Computed values

We ran N12 on MgHgZn6SeSTe6 (Cm) and found that its directionally averaged hole effective mass (harmonic mean) is 0.216 m0 and its mixing energy relative to Mg2Zn6SeSTe6 and Hg2Zn6SeSTe6 in the Cm structure is -3.289 meV/atom. We ran r2SCAN+rVV10 on Zr2Ni2GaSb (I-42d) (remark: doubtful) and found that its electron effective mass m* is 0.65 m0.